| Compound | Symmetry | Theory | Worst-axis ρ0λ [×10⁻¹⁶ Ω m²] |
|---|---|---|---|
| La5Ga5Al2 | C2/m | DFT-r2SCAN | 38.1 |